DFT results

## (001)-oriented orthorhombic MgZr₂N₃ surface [#71]
DFT (r2SCAN) results
work function: 2.11 eV

## cubic LuNi₂Cd [#225]
DFT (r2SCAN) results
density: 10.51 g/cm³
energy above competing phases: 145 meV/atom
cohesive energy: 3.88 eV/atom
states at Fermi level: 0.67 per eV per atom